First-principles data

compound; space group; theory; remark; N(E) within ~0.2 eV of EF [states/eV per atom]
NbW2Mo; F-43m; SCAN+rVV10; doubtful; 0.408